InSn (Pm-3m, No. 221) by rev-vdW-DF2 -> calculated bandgap 0.00 eV; vs experiment: InSn (phase not stated): band gap 0 eV (a metal, no gap)
Ta$_{2}$NbVC$_{3}$ (R3m, No. 160), P = 15 GPa by DFT-PBE -> calculated bandgap 0.00 eV
cubic perovskite cesium calcium tribromide by TPSS -> calculated bandgap 4.80 eV
Ca$_{2}$LaCP (P4mm, No. 99) by LAK (remark: doubtful: the gap is so narrow that the bands may be crossed or inverted) -> calculated bandgap 0.13 eV